First-principles data

- InSb, slab model of the (110) surface, thickness ≈ 9 Å, As substituted for the outermost Sb: HSE06@PBE calculated electronic band gap 0.9 eV
- ordered Mo<sub>0.5</sub>W<sub>0.5</sub>O<sub>3</sub> (space group #99): PBE calculated electronic band gap 0.2 eV
- In2CS (space group R3m), (11-20) surface, 3.8 Å film: PBE calculated electronic band gap 1.0 eV
- InO<sub>4</sub>Ta, slab model of the (001) surface, thickness ≈ 8 Å: HSE06@PBE calculated electronic band gap 4.3 eV